Compound & Symmetry & Case & Method & Remark & Maximum zone-center phonon frequency (no LO-TO splitting) [cm⁻¹] \\
\hline
rhombohedral ordered ZnS$_{0.25}$Te$_{0.75}$ & R3m, #160 & - & DFT (PBEsol) & without LO-TO splitting & 303 \\
MgLiTe2 & Amm2 & - & PET-MAD-S 1.6 (machine-learned potential) & without LO-TO splitting & 272 \\
NbRuBi & F-43m & - & hybrid DFT (HSE06) & without LO-TO splitting & 218 \\
FeNbF6 & Fm-3m & -0.5% biaxial strain in the (001) plane & PET-OMat-S (machine-learned potential) & without LO-TO splitting & 630 \\
orthorhombic PdFe$_{2}$ & Cmmm, #65 & - & hybrid DFT (HSE06) & doubtful: the run may have ended in a false, metastable or unconverged electronic or spin state; without LO-TO splitting & 309 \\
Hf2TaW2N5 & P3m1 & - & MACE-MPA-0 (machine-learned potential) & without LO-TO splitting & 479 \\
tetragonal Bi$_{2}$Ca$_{2}$Ba$_{3}$O$_{2}$ & P$\bar{4}$m2, #115 & - & hybrid DFT (HSE06) & without LO-TO splitting & 372 \\
trigonal KGeO$_{6}$I & P312, #149 & +2.4% uniaxial deformation along [1$\bar{1}$00] & r²SCAN+D3(BJ) & without LO-TO splitting & 722 \\
In3AlAs4 & P3m1 & - & hybrid DFT (HSE06) & without LO-TO splitting & 356 \\
VCoSi & F-43m & +1.6% biaxial strain in the (001) plane & DFT (LDA) & without LO-TO splitting & 381 \\
cubic BiIrTi$_{6}$ & Pm$\bar{3}$, #200 & (001) plane strained biaxially by +0.5% & PET-OMat-S (machine-learned potential) & without LO-TO splitting & 314 \\
trigonal TiCu$_{2}$P$_{2}$ & P$\bar{3}$m1, #164 & - & DFT (r2SCAN) & without LO-TO splitting & 348 \\